{"formula": "AuAgPtPd", "sg": "No. 160", "xc": "r2SCAN meta-GGA", "absorption cross section per particle volume (C_abs/V) for a small sphere immersed in water, 400 to 700 nm [μm²/μm³]": 20, "absorption cross section per particle volume (C_abs/V) for a small sphere immersed in water, 700 to 1350 nm [μm²/μm³]": 3.4}
{"formula": "L21 SnNbNi2", "xc": "r2SCAN meta-GGA", "shortest Ni–Nb bond length [Å]": 2.66, "shortest Ni–Sn bond length [Å]": 2.66}